| Compound | Space group | Functional | Interband ε2 (0.5 eV) | Interband ε2 (0.75 eV) | Interband ε2 (1 eV) | Interband ε2 (1.25 eV) | Interband ε2 (1.5 eV) | Interband ε2 (2 eV) |
|---|---|---|---|---|---|---|---|---|
| IrSiZr2 | #11 | DFT (r2SCAN) | 75 | 39 | 31 | 27 | 26 | 18 |